DFT results

crystal	space group	method	remark	result
Mo2 Nb1 W1	Immm, no. 71	r²SCAN	-	number of electrons in occupied 4d states per Nb atom 4.2; normalized first moment of the occupied Nb 4d projected density of states about E_F -2.50 eV; number of electrons in occupied 5d states per W atom 4.9; normalized first moment of the occupied W 5d projected density of states about E_F -2.59 eV; number of electrons in occupied 4d states per Mo atom 5.2; normalized first moment of the occupied Mo 4d projected density of states about E_F -2.60 eV
Bi1 Nb1 Ti2	P4/mmm, no. 123	r²SCAN	-	shortest Ti–Ti bond length 2.85 Å; closest Ti–Nb contact distance 2.87 Å; closest Ti–Bi contact distance 2.98 Å
Ca1 Ga1 In5	P4/mmm, no. 123	r²SCAN	-	L* (CIELAB colour) 89; CIELAB a* (+ red, − green) 2; b* coordinate in CIELAB colour space 0.00; CIELAB chroma C* 2
Y3Co2Ga	P4/mmm	r²SCAN	-	average partial charge on yttrium by Bader partitioning 1.46 e; average partial charge on cobalt by Bader partitioning -1.49 e; average partial charge on gallium by Bader partitioning -1.39 e
Ba5Gd8Co4O21	I4/m	r2SCAN+U shifted to the HSE06 gap	-	n_∞ 2.04; ion-clamped dielectric constant 4.18; refractive index n (λ = 589 nm) 2.09; birefringence Δn at long wavelengths 0.029; birefringence at a wavelength of 589 nm 0.033; Abbe no. 34
Ag1 Cl8 Rb3 Tl3	C2/m, no. 12	HSE	-	computed band gap 1.0 eV
Al1 Ba1 Bi1 S4	P2₁/m, no. 11	r2SCAN+rVV10 shifted to the HSE06 gap	-	n_∞ 2.55; ion-clamped dielectric constant 6.49; refractive index n (λ = 589 nm) 2.75; birefringence Δn at long wavelengths 0.123; birefringence at a wavelength of 589 nm 0.112; Abbe no. 9.4
Mg4Ag3Ge	R-3m	r²SCAN	-	closest Mg–Ag contact distance 2.81 Å; closest Mg–Ge contact distance 2.87 Å
F5 K3 O2 U1	I4₁/a, no. 88	r²SCAN	-	hole effective mass m_h* in the (001) plane 13 m_e
C₁₆H₂₀O₃	P1̄, no. 2	r2SCAN+rVV10	-	effective electron mass at 24° to the [111̄] direction 3.8 m_e; effective electron mass at 6° to the [11̄1] direction 5.2 m_e
Al2 Sb2 Sr1	R3̄m, no. 166	HSE	-	computed band gap 0.3 eV
Ba1 Co1 Ga3	Pm3̄m, no. 221	r²SCAN	-	λ at the reflectance dip 740 nm; reflectance at the dip minimum 45 %
Fe11 O12	P1̄, no. 2	r2SCAN+U shifted to the HSE06 gap	-	n_∞ 2.31; ion-clamped dielectric constant 5.34; refractive index n (λ = 589 nm) 2.42; birefringence Δn at long wavelengths 0.137; birefringence at a wavelength of 589 nm 0.542; direct absorption edge (α = 1 μm⁻¹) 1.86 eV
Mg6AlBi	Amm2	r²SCAN	-	Al 3p projected DOS at the Fermi level (states/eV per Al atom) 0.34; Bi 6s projected DOS at the Fermi level (states/eV per Bi atom) 0.033; Bi 6p projected DOS at the Fermi level (states/eV per Bi atom) 0.19
N8 Sc4 Ta3 Ti1	R3̄m, no. 166	r²SCAN	metallic, and in good metals electrons carry most of the heat	ratio of bulk modulus to shear modulus 1.56; speed of longitudinal sound waves 7.69 km s⁻¹; shear wave velocity 4.52 km s⁻¹; Debye velocity 5.01 km s⁻¹; T_D 677 K; minimum lattice thermal conductivity κ_min 1.9 W/m·K
Al2 La3 Ni2	Pbcm, no. 57	r²SCAN	-	ρλ along the worst axis 36.5 ×10⁻¹⁶ Ω m²